We ran LAK on r2SCAN geometries on an In atom (bonded to 5 O; 3.17 Å from the defect) at interstitial H (charge -1; as a hydroxyl; nearest metals Zn at 2.1 Å, Ga at 2.3 Å, Ga at 2.5 Å, In at 2.9 Å and In at 3.2 Å) in amorphous InGaZnO₄ generated with a cooling rate of 270 K/ps (remark: such values missed their lab check, which had only other elements; a learned potential made the glass; metals trap two of the electrons, and in HSE06 such forms are almost never as stable as charge +1; includes a lasting rearrangement of the glass) and found that its nuclear quadrupole interaction constant C_Q(¹¹⁵In) is 252 MHz.